Compound	Theory	r‡(C–C), breaking bond [angstrom]	ν‡ (magnitude of the imaginary frequency, fixed slab) [cm⁻¹]	q_ads(TS), net Bader charge [e]	ΔE_ZPE‡ for the forward reaction [eV]
loss of a C atom from CCCHCC* to the Ru(101̄1) surface, leaving CCHCC* + C*	rev-vdW-DF2	1.92	320	-1.66	-0.05